Computed values

We ran ωB97X-D3(BJ) on the ScBr3 + HCOOH → Sc(HCOO)Br2 + HBr protolysis transition state in the gas phase (on the singlet potential energy surface) and found that its length of the breaking Sc–Br bond is 2.70 Å, its Mayer bond order of the breaking Sc–Br bond is 0.50, its length of the breaking H–O bond is 1.56 Å, its Mayer bond order of the breaking H–O bond is 0.11, its incipient Sc–O bond distance is 2.06 Å and its MBO(Sc···O) for the bond being formed is 0.84.